compound & system & theory & remark & mean O 1s binding energy shift in the initial-state approximation, relative to the same atoms without the defect [eV] \\
\hline
amorphous InGaZnO4 (cooled at 3 K/ps) & 12 non-hydroxyl O atoms (those within 4 Å of the defect) at interstitial H (charge +1; as a hydroxyl; nearest metals Zn at 2.4 Å, In at 2.7 Å, Zn at 2.9 Å, Ga at 3.0 Å and Zn at 3.0 Å) & DFT (r2SCAN) & not checked against measurements; a learned potential made the glass; includes a lasting rearrangement of the glass; without the cell's charged background, about 0.2 eV higher per unit of positive charge & 0.04 \\